DFT results

NbRhPb (F4̄3m) by DFT (r2SCAN) => volume per atom 20.3 Å³ per atom
MgCd₂S₃ (Cmc2₁) by DFT (r2SCAN) => volume per atom 24.4 Å³ per atom
thionyl dichloride (P2₁/m) by r²SCAN+D3(BJ) (remark: doubtful) => CBM effective mass 2.59 m0
Mg3Hg2ZnSe6 (P3m1) by hybrid DFT (HSE06) => theoretical minimum direct band gap 1.038 eV
Ta6AgPd3 (Amm2) by PET-OMAD-S (machine-learned potential) => bulk modulus K 192 GPa
RbPbIrH6 (P3m1) by DFT (PBEsol) => lowest optical-branch frequency at the BZ center (negative for an imaginary mode) 58.45 cm-1, ε∞ (isotropic average) 5.432, directionally averaged long-wavelength refractive index 2.331, birefringence Δn (ne − no) -0.566
SrRh₂GeP (I4mm) by r²SCAN+rVV10 => formation energy per atom -0.95 eV/atom
Sc3In3GaN7 (R3m), -1% biaxial strain in the (0001) plane by PET-OMat-S (machine-learned potential) => strain energy Es 3.191 meV atom⁻¹, mean biaxial stress (tension positive) -4.354 GPa
LiLu₂O₃H (Immm) by PBEsol+U => theoretical minimum direct band gap 3.286 eV
Hg₂SnGeP₄ (I4̄) by vdW-DF-C09 => theoretical energy gap 0.00 eV
Ga₂GeS (I4̄2d) by BEEF-vdW => volume per atom 23.5 Å³ per atom
Ba₂AuP (Fm3̄m) by PBEsol+D3 => bulk modulus K 45 GPa
monoclinic hafnia by hybrid DFT (HSE06) => theoretical energy gap 5.62 eV; vs expt.: band gap = 6.0 eV (monoclinic, approximate)
LaAlSeS (Pm) by PET-OMat-S (machine-learned potential) (remark: doubtful: the cell and its end members may not have kept one structure) => energy of mixing ΔE_mix (reference states: LaAlSe₂ and LaAlS₂, both in space group Pmn21) 12.71 meV atom⁻¹
HgMg₃Te₃Se (Pm) by hybrid DFT (HSE06) (remark: doubtful: it includes the strain energy of another functional's geometry) => energy of mixing ΔE_mix (reference states: HgMg₃Te₄ and HgMg₃Se₄, both in space group Amm2) 15.93 meV atom⁻¹
BeZnTe₂ (P4̄m2), [110] axis strained uniaxially by +1.6% by DFT (r2SCAN) => strain energy Es 1.001 meV atom⁻¹, stress along the uniaxial loading direction (positive for tension) 0.956 GPa
ordered In₀.₅Al₀.₅Pb (P4/mmm) by DFT (PBEsol) => bulk modulus K 46 GPa
NaCu₂VSe₄ (P4̄2m) by BLYP => lowest optical-branch frequency at the BZ center (negative for an imaginary mode) 58.74 cm-1
V₅Cu (Cmmm) by r²SCAN+rVV10 => volume per atom 12.9 Å³ per atom
Ag₂Au₂SeS (Pm) by hybrid DFT (HSE06) (remark: doubtful: the cell and its end members may not have kept one structure) => energy of mixing ΔE_mix (reference states: AgAuS and AgAuSe, both in space group P21/m) 3.026 meV atom⁻¹
SrPtSe6 (P-1) by DFT (r2SCAN) => hole conductivity effective mass (directional harmonic mean) 0.721 m0, Hill shear modulus 9.20 GPa, Young's modulus (Voigt–Reuss–Hill average) 23.91 GPa, Poisson's ratio (Voigt–Reuss–Hill average) 0.299, longitudinal sound speed in the polycrystalline material 2.557 km/s
ZrTaTiSi6 (P2) by DFT (PBEsol) => electrical resistivity at 300 K 13.8 micro-ohm cm
TaRh₂ (Cmcm), in the TaPt₂ lattice by DFT (PBEsol) => average DOS within approximately ±0.2 eV of the Fermi level 0.936 states/eV per atom, isotropically averaged Drude plasma energy 3.773 eV, bulk resistivity × MFP, directional mean 11.87 10⁻¹⁶ Ω m²
SnGeSi2O8 (P2/m) by DFT (LDA) => CBM effective mass 0.32 m0